Calculated properties

optB86b-vdW predicts that triclinic CdZnMgGe3As6 in P1 (remark: doubtful: it includes the strain energy of another functional's geometry) has an energy of mixing from MgZn2Ge3As6 and MgCd2Ge3As6 in the C2 structure of 3.072 meV/atom.